{"formula": "rhombohedral NiCuAl3", "sg": "R3m", "case": "point defect Cu_Ni×, 35-atom cell", "xc": "HSE06", "density of states within about 0.4 eV of the Fermi level [states/eV per atom]": 0.267}
{"formula": "hexagonal SrPdSb", "sg": "P6_3/mmc", "xc": "r2SCAN", "density of states within about 0.4 eV of the Fermi level [states/eV per atom]": 0.700}
{"formula": "hexagonal Sb2Te", "sg": "P-3m1", "case": "point defect Ga_Sb (site 2 of 3), 1 in 24", "xc": "r²SCAN+rVV10", "density of states within about 0.4 eV of the Fermi level [states/eV per atom]": 0.203}
{"formula": "hexagonal Sc3ZnO", "sg": "P6_3/m", "xc": "SOGGA11", "density of states within about 0.4 eV of the Fermi level [states/eV per atom]": 0.821}
{"formula": "SrAl", "sg": "Cmcm", "case": "Sn substituting for Al (4-fold site), 1 in 16", "xc": "PBEsol", "density of states within about 0.4 eV of the Fermi level [states/eV per atom]": 0.749}
{"formula": "rhombohedral Ba2Mg3Al", "sg": "R-3m", "case": "point defect V_Mg×, 24-atom cell", "xc": "MS1", "density of states within about 0.4 eV of the Fermi level [states/eV per atom]": 0.776}
{"formula": "cubic Zr6NiCl15", "sg": "Im-3m", "case": "point defect S_Cl (site 1 of 2), 1 in 30", "xc": "WC", "density of states within about 0.4 eV of the Fermi level [states/eV per atom]": 0.290}
{"formula": "monoclinic Sr2LaCu9", "sg": "C2/m", "case": "point defect Zn_Cu (site 3 of 3), 1 in 27", "xc": "r2SCAN", "density of states within about 0.4 eV of the Fermi level [states/eV per atom]": 0.495}
{"formula": "tetragonal Mg2TiRh4In", "sg": "P4/mmm", "case": "point defect V_Ti×, 32-atom cell", "xc": "vdW-DF3-opt1", "density of states within about 0.4 eV of the Fermi level [states/eV per atom]": 0.418}
{"formula": "tetragonal La2ZrPd9", "sg": "P4/mmm", "xc": "PBEsol", "density of states within about 0.4 eV of the Fermi level [states/eV per atom]": 0.237}
{"formula": "Ba4Ag3Ga", "sg": "Pmm2", "case": "neutral Ag vacancy (site 1 of 3), 32-atom cell", "xc": "HSE06", "density of states within about 0.4 eV of the Fermi level [states/eV per atom]": 0.691}
{"formula": "tetragonal Sc4AuZn3", "sg": "P4/mmm", "case": "point defect Mg_Zn (site 3 of 3), 1 in 12", "xc": "HSE06", "density of states within about 0.4 eV of the Fermi level [states/eV per atom]": 0.458}
{"formula": "SrTa3O6", "sg": "R3m", "case": "K substituting for Sr, 1 in 5", "xc": "HSE06", "remark": "doubtful: the cell isn't fully relaxed", "density of states within about 0.4 eV of the Fermi level [states/eV per atom]": 0.259}
{"formula": "AgAl5", "sg": "P3m1", "xc": "TM", "density of states within about 0.4 eV of the Fermi level [states/eV per atom]": 0.370}
{"formula": "hexagonal CsYbS2", "sg": "P6_3/mmc", "case": "point defect P_S, 1 in 16", "xc": "SOGGA", "density of states within about 0.4 eV of the Fermi level [states/eV per atom]": 0.209}
{"formula": "monoclinic Ca4Pt8Al5GaSi2", "sg": "C2", "case": "close pair", "xc": "HSE06", "density of states within about 0.4 eV of the Fermi level [states/eV per atom]": 0.375}